DFT results

1. gaseous CuCl(PH3), name: chloro(phosphine)copper: ωB97M-V without VV10//ωB97X-D3(BJ) (remark: not checked against measurements) orientationally averaged static electronic polarizability 9.84 Å^3
2. Ti-doped m-Hf0.5Zr0.5O2 (P21/c), 12.5 cat% Ti, in-plane cell vectors of the polar phase's (001) plane scaled by 0% biaxial strain, own orientation of lowest energy, one special quasi-random Hf14Zr14Ti4O64 cell: HSE06 on r2SCAN+rVV10 geometries (remark: not checked against measurements) calculated band gap (counting any defect levels) 4.70 eV
3. amorphous Al2O3 surface with OH at an areal density of 7.2 nm⁻², surface Al atom (bonded to 5 O, and to O of the adsorbate; 2.0 Å below the adsorbate-free surface's top heavy atom) beside intact adsorbed EtOH, adsorption density 0.90 nm⁻²: HSE06 ΔSCF on r2SCAN+rVV10 geometries (remark: one small patch, and a learned potential made the glass; the surface is metastable, as it has a lower form) ΔBE(Al 2p3/2) vs. the substrate peak 0.82 eV
4. *SiH3OH → *SiH2OH + *H on Mo5Si3(110) (Si-terminated): harmonic transition-state theory on optB88-vdW//rev-vdW-DF2 (remark: the same calculation in rev-vdW-DF2 missed its lab check on barriers; only an estimate, as no saddle converged) log10(kf/s⁻¹) at 200 °C 10.3, log10(kf/s⁻¹) at 300 °C 10.8, log10(kf/s⁻¹) at 400 °C 11.1, log10 of the reverse rate coefficient in s⁻¹ per surface site at 300 °C, for unit coverages of the reacting species 4.7, log10 of the reactive sticking probability at 300 °C 0.0
5. S substituting for Ni at the Σ5 (210)[001] symmetric tilt grain boundary in NiAl with the CsCl structure, replacing the most tightly squeezed nickel atom, one solute atom for every 0.73 nm²: r2SCAN meta-GGA (remark: not checked against measurements) ΔE_seg from a substitutional site in bulk NiAl (negative = attractive) -1.19 eV
6. amorphous Si3N4 with NH2 and NH surface densities of 4.3 and 4.3 nm⁻², etch step (*N)3Si(NH2) + HF(g) → (*N)3SiF + NH3(g) (HF replacing NH2), Si site with initial Si-N bond lengths of 1.73, 1.73, 1.79 and 1.79 Å, cleavage of the 1.73 Å bond, 1.16 nm² surface cell: r2SCAN+rVV10 (remark: its edge-sharing tetrahedra may be unusually reactive; one patch of a glass that a learned potential made; one site of one small amorphous model; the surface is metastable, as it has a lower form) vacuum-aligned highest occupied level of the product slab, free of gaseous products -4.91 eV, lowest unoccupied energy level of the slab relative to vacuum after the reaction step and removal of any gaseous product -1.03 eV, post-reaction outward dipole of the simulation cell minus that of the pre-reaction surface (any gas-phase product excluded) -0.25 e Å
7. aqueous [Cu(H2O)4]⁺, tetrahedral, singlet: ωB97M-V/SMD//B3LYP-D4 with no outer waters minimum copper–water Wiberg bond index 0.10, highest WBI among the Cu–H2O bonds 0.12
8. monoclinic HfO2 (P21/c), H on O's site, threefold O site, charge -1, H relaxed off the site, no free-carrier scattering, 1e20 defects/cm³: PBEsol (partly with r2SCAN force constants) + T-matrix and Boltzmann transport (remark: the same calculation in r2SCAN missed its lab check on dopants that give free carriers; the defect's scattering is probably a little low; the change in the bonds probably reaches beyond the atoms calculated; the host's anharmonic force constants fit less well than usual; rough, as an atom is too loosely held to be harmonic) average phonon-defect relaxation rate 1/τ at 1.5 THz, force-constant change only 12 ns⁻¹, average phonon-defect relaxation rate 1/τ at 2 THz, force-constant change only 81 ns⁻¹, average phonon-defect relaxation rate 1/τ at 3 THz, force-constant change only 65 ns⁻¹, average phonon-defect relaxation rate 1/τ at 4 THz, force-constant change only 67 ns⁻¹, average phonon-defect relaxation rate 1/τ at 6 THz, force-constant change only 76 ns⁻¹, average phonon-defect relaxation rate 1/τ at 8 THz, force-constant change only 100 ns⁻¹
9. underdense amorphous InGaZnO4 of density 5.53 g/cm³, O atom (bonded to 1 In, 1 Ga and 2 Zn at 1.90 to 2.22 Å), quenched sample no. 4, free of defects: r2SCAN meta-GGA (remark: such values missed their lab check; a learned potential made the glass) oxygen-17 quadrupolar coupling C_Q 3.07 MHz, quadrupolar asymmetry 0.53
10. N-site vacancy defect within a 180° ferroelectric domain wall lying in the (21-30) plane of wurtzite AlN, IDB* domain wall, kink-to-kink distance 2½ cells, step carried by the kinks already present, charge state q = +3, planar defect density of 1 per 82 Å² of wall: HSE06 on r2SCAN+rVV10 geometries (remark: not checked against measurements; uncorrected for its images' field, which can attract the wall) binding energy between defect and domain wall, Eb > 0 for attraction 0.509 eV, absolute energy difference between the two domains 0.000 eV
11. TiN(111), with a full layer of O in the places of the next N, after adsorbing 9.7 Cl per nm², removal of one surface atom as TiCl4(g), lateral cell area of 0.93 nm²: r2SCAN+rVV10 (remark: not checked against measurements; a rebuilt layer, which a real surface needn't reach; an upper bound) ΔE_rem (minimum over sites found, any ligands supplied by the surface) 6.51 eV
12. aqueous-phase conversion of [Hf(OH)5(H2O)]⁻ to [Hf(OH)6]²⁻ with release of H⁺: PBE0-D3(BJ)/SMD//B3LYP-D4 with 12 explicit outer waters (remark: the same calculation in ωB97M-V/SMD missed its lab check; the method's mean absolute error on like measurements is 2.2 log units; a structure keeps a stray imaginary mode) pK_a at 25 °C 8.8
13. CH3CH* dissociation into CH3* and CH* on the Al/Co-terminated CoAl(110) surface: RPBE//rev-vdW-DF2 transition-state energy relative to the adsorbed reactant 1.23 eV
14. beta-Ga2O3, Cu_i defect, +1 charge state, 1 × 10²⁰ defects per cm³, excluding phonon scattering by free carriers: HSE06 (partly with r2SCAN force constants) + T-matrix and Boltzmann transport (remark: the same calculation in r2SCAN missed its lab check on dopants that give free carriers; the defect's scattering is probably a little low) defect contribution to the mean phonon scattering rate at 1.5 THz 2.7 ns⁻¹, defect contribution to the mean phonon scattering rate at 2 THz 51 ns⁻¹, defect contribution to the mean phonon scattering rate at 3 THz 72 ns⁻¹, defect contribution to the mean phonon scattering rate at 4 THz 80 ns⁻¹, defect contribution to the mean phonon scattering rate at 6 THz 85 ns⁻¹
15. the gas-phase dissociation MoF5(OH)⁺ → MoF4(OH)⁺ + F: ωB97M-V//ωB97X-D3(BJ) (remark: not checked against measurements; a structure keeps a stray imaginary mode) D(0 K) 1.24 eV
16. metal-to-metal interface of bcc Mo(110) with an interfacial N dose of 3.6 × 10¹⁴ at/cm², bottom-up layer sequence, 0° between close-packed rows: PBEsol + Landauer transport (remark: the same calculation in r2SCAN missed its lab check on sharp joins of pure metals; an idealized interface) RA 0.430 fΩ m², average probability of electron reflection 33.9 %, Landauer conductance divided by cross-sectional area 0.7887 ×10¹⁵ S/m²
17. gaseous C2F2, name: difluoroacetylene: ωB97M-V without VV10//ωB97X-D3(BJ) net dipole moment 0.00 D, orientationally averaged static electronic polarizability 3.61 Å^3
18. atomic H adsorbed on Si0.5Ge0.5(100)-(2×1), with one H on each dimer atom, 0.82/nm² coverage: HSE06-D3//r2SCAN+rVV10 (remark: not checked against measurements; one random arrangement of the alloy; a bond of the surface opens) adsorption energy E_ads (negative = exothermic) -1.41 eV, ΔE_ads relative to ½ H2(g) 0.85 eV
19. reaction CH3C(O)OOH + GeF3(SiH3) → CH3COOH + GeF3(OSiH3) in aqueous solution, in pure water, 1 M undissociated molecules, continuum solvation only: PBE0-D3(BJ)/SMD//B3LYP-D4 (remark: checked against only a few measurements) reaction free energy at 25 °C -385.4 kJ/mol
20. clean tungsten (110) surface, reaction MoCl5 → MoCl4* + Cl* at a full inhibitor layer of butyl(dimethylamino)dimethylsilane (bound by SiMe2(nBu)(NMe2) → SiC8H20N* + ½ H2; 2.0 per nm²), less one molecule per cell,, 1.48 nm² surface unit cell, gas-phase pressure of 10 Pa: transition-state theory on rev-vdW-DF2//r2SCAN+rVV10 (remark: not checked against measurements; from a constrained structure, not a true saddle; its electronic state is in doubt; other bonds change too; the product can fall back, so it assumes a further step that takes 1 s; with estimated vibrations) log10 of the net rate per site in s⁻¹ at 250 °C, ignoring competing reactions 1.8, log10 of the net rate per site in s⁻¹ at 400 °C, ignoring competing reactions 1.6, log10 of the net rate per site in s⁻¹ at 550 °C, ignoring competing reactions 1.5
21. gas-phase dissociative ionization e⁻ + n-C3F7 → C2F5 + CF2⁺ + 2 e⁻, parent molecule: heptafluoropropyl radical: B2GP-PLYP-D3(BJ)//ωB97X-D3(BJ) (remark: not checked against measurements) thermochemical threshold at 0 K 13.54 eV
22. amorphous In-Ga-Zn oxide (In:Ga:Zn = 3:1:1), 14 Zn atoms, defect-free, quenched sample 4: HSE06 on r2SCAN geometries (remark: such values missed their lab check; a learned potential made the glass) absolute zinc-67 quadrupolar coupling C_Q averaged over all zinc atoms 19.9 MHz, average absolute nuclear quadrupole coupling constant (C_Q) of ⁶⁷Zn for the 10 sites with 4-fold oxygen coordination 20.5 MHz, average absolute nuclear quadrupole coupling constant (C_Q) of ⁶⁷Zn for the 4 sites with 5-fold oxygen coordination 18.4 MHz
23. neutral Tl atom interacting with a second neutral Tl atom in vacuum, lowest-energy state found, separate α and β spatial orbitals: scalar-relativistic r2SCAN ⟨S²⟩ at 0.45 Å 0.00, ⟨S²⟩ at 0.5 Å 0.00, ⟨S²⟩ at 0.6 Å 3.01, ⟨S²⟩ at 0.7 Å 0.00, ⟨S²⟩ at 0.8 Å 0.00, ⟨S²⟩ at 0.9 Å 0.00
24. gas-phase ion-pair formation e⁻ + Ta(NEt)H3 → Ta(NEt)H2⁺ + H⁻ + e⁻: CCSD(T)//ωB97X-D3(BJ) (remark: not checked against measurements) thermochemical threshold at 0 K 9.68 eV